Crystal  Symmetry  System  Functional  Remark  Result
In-Ga-Zn oxide (amorphous, 2:1:1 metal atomic ratio)  -  O atom (bonded to 3 In and 1 Zn; 2.43 Å from the defect) at an O vacancy holding one H (charge -1; as H on metal; the missing O was bonded to 1 In, 1 Ga and 1 Zn; nearest metals Ga at 1.5 Å, In at 1.8 Å, Zn at 2.1 Å, In at 3.6 Å and In at 3.6 Å)  LAK on r2SCAN geometries  such values missed their lab check; a learned potential made the glass; it may ionize in a larger cell; metals trap two of the electrons, and in HSE06 such forms are almost never as stable as charge +1; the sign means little, as η is near 1  ¹⁷O QCC (C_Q) -3.11 MHz
HfO2(-111) (monoclinic, fluorinated surface, 18.3 F/nm²)  -  reaction Hf(hfac)* + F* + Hhfac(g) → Hf(hfac)2* + HF(g) at a top Hf atom (originally bonded to 6 F; already out on the surface, 6.3 Å from its lattice site), 1.31 nm² cell of a rebuilt version of the surface  ωB97M-V//r2SCAN+rVV10  not checked against measurements; crowded by its periodic images; the surface has many rebuilt forms, and lower ones may exist; the surface is metastable, as it has a lower form  reaction energy of the ligand's uptake -1.08 eV
wurtzite gallium mononitride  P63mc  As-Cd pair (As_N–Cd_Ga), lowest-energy configuration for each charge state  r²SCAN  the pair may not be bound; not checked against measurements  lowest principal value of the defect elastic dipole, q = -1, Fermi energy at the valence-band maximum (expansion positive) 29.5 eV; middle eigenvalue of the elastic dipole tensor, charge state -1, EF at the valence band maximum (positive for lattice expansion) 31.3 eV; maximum eigenvalue of the elastic dipole tensor Pij for q = -1 and EF = E_VBM (positive = expansive) 31.3 eV
monoclinic HfO2  P21/c  Nb on Hf's site next to Si on Hf's site, net spin 2 μB at charge -1 and 1 μB at charge -2, in a metastable form at charge -2  HSE06  such energies were too low in their lab check  vertical optical ionization energy, electron to the conduction band, initial charge state -2 1.17 eV
α-cristobalite SiO2(101) with 4.9 single silanols per nm²  -  band of the O-H stretch of OH bonded to Hf (the 3rd highest in wavenumber of 3 such; one mode per cell) at the reacting site before the step Hf-O-H* + AlMe3 → Hf-O-AlMe2* + CH4 (earlier: HfCl4 binds at O-H and loses Cl as HCl, then H2O replaces the grafted group's Cl with OH, releasing HCl (three times)), 1.6 nm² cell  PBEsol  such values missed their lab check in r2SCAN+rVV10  ω_harm 3709 cm^-1
monoclinic zirconium(IV) oxide  P21/c  Os replacing Zr (Os_Zr), charge state 0, total spin 1, approximate point group C1  HSE06  -  summed spin population Σρ(O) 0.43 electrons; summed spin population Σρ(Os) 1.53 electrons; summed spin population Σρ(Zr) 0.04 electrons
H2O* + I* → HI* + OH* reaction on the tetragonal polymorph of MoSi2, (110) surface, Mo/Si-terminated  -  -  RPBE//rev-vdW-DF2  not checked against measurements  ΔrE for separately adsorbed species 0.95 eV
hydroxylated hexagonal La2O3(0001) surface with 10.0 OH/nm²  -  reaction O-AlEt2* + H2O → O-AlEt(OH)* + C2H6 (co-reactant's ligand exchange; following O-H* + AlEt3 → O-AlEt2* + C2H6; the grafted Al is bonded to one O and one OH of the surface), surface cell area 1.20 nm²  RPBE//r2SCAN+rVV10  not checked against measurements  energy of adsorption before reaction, with negative values for bound states -0.22 eV; reaction energy with both reactants and products at infinite separation -1.50 eV; energy of the separated products relative to the separated reactants, at the best site found -2.11 eV; reaction energy to the adsorbed product state, referenced to the separated reactants, before desorption -1.23 eV; desorption energy of the volatile product -0.26 eV
Si0.5Ge0.5(100)-(2×1), with one F on each dimer atom  -  etch step F(g) → F (on its neighbour Si), with none of the surface's bonds parted (the first reaction of F• near the Ge-Si back bond of (*Ge)(*Si)GeF2; once the site has reacted with 1 F2), near the site: one Si atom starts bonded to Si at 2.34, Si at 2.36, Si at 2.38, Ge at 2.40 Å, 1.22 nm² cell  r2SCAN+rVV10  its electronic state is in doubt; one random arrangement of the alloy  zero-point energy correction to the reaction energy, from separated reactants to product 0.03 eV
gaseous SiF4(PMe3)  -  name: tetrafluoro(trimethylphosphine)silicon  binary-encounter-Bethe (BEB) theory on G0W0 levels//ωB97X-D3(BJ)  not checked against measurements  Maxwellian electron-impact ionization rate coefficient at Te = 2 eV 1.6e-16 m³/s; Maxwellian electron-impact ionization rate coefficient at Te = 3 eV 1.8e-15 m³/s; Maxwellian electron-impact ionization rate coefficient at Te = 5 eV 1.5e-14 m³/s; Maxwellian electron-impact ionization rate coefficient at Te = 10 eV 1e-13 m³/s
monoclinic diarsenic triselenide  -  Au interstitial (Au_i)  DD-RSH-CAM  a lower state may be missing; a charge may not be stable; this method missed its lab check  maximum stable charge state 3 e
OH⁻-mediated Ti–O bond scission in the TiO2 model cluster Ti(OH)3-OTi(OH)3 in water  -  hydrolysis reaction, 6 additional explicit waters, etchant concentration 1 mol/L  ωB97M-V/SMD//B3LYP-D4  this method missed its lab check; includes the metal's uptake of water; the metal may hold too few waters; forms with a further bridge, which can be much lower, were left out  ΔGRC relative to isolated reactants (T = 25 °C) -46.8 kJ mol⁻¹; relative Gibbs free energy of the Ti–O cleavage TS at 25 °C (separated reactants = 0) -10.2 kJ mol⁻¹; Gibbs energy ΔG of the post-reactive complex relative to the reactants at infinite separation (25 °C) -20.7 kJ mol⁻¹
Mo(110)-(2×1)-O surface, 0.5 ML O in threefold hollows  -  band of the Si-O stretch of O bonded to three Mo and Si (mixed with the symmetric Mo-O stretch of O bonded to three Mo and Si; one mode per cell) at the reacting site after the step SiMe3(NMe2) → SiMe3* + NMe2*, 1.1 nm² supercell  r2SCAN+rVV10  such values missed their lab check in r2SCAN+rVV10; the product may have lower forms  ω_harm 760 cm^-1; harmonic frequency with H replaced by D 765 cm^-1
gas-phase dissociative ionization e⁻ + GaCl2(hmds) → GaCl(hmds) + Cl⁺ + 2 e⁻  -  hmds: bis(trimethylsilyl)amido  PBE0-D3(BJ)//ωB97X-D3(BJ)  not checked against measurements  thermochemical onset at 0 K 17.24 eV
aqueous conversion of [Cu(C6H18N4)(H2O)]²⁺ (square pyramidal, doublet, ligand bound by 4 amine N) to [Cu(C6H18N4)]²⁺ (square planar, doublet, ligand bound by 4 amine N)  -  balanced by liquid water; ligand, in any protonation state: triethylenetetramine  PBE0-D3(BJ)/SMD//B3LYP-D4 with no outer waters  not checked against measurements  ΔG°(25 °C) 2.5 kJ mol⁻¹
lone Sn adatom on TiN(111) with O filling all the sites that the next N layer would occupy  -  unreacted with the surface  r2SCAN+rVV10  this method missed its lab check; an idealized termination  energy released on adsorbing a free atom from vacuum (positive if exothermic) 2.98 eV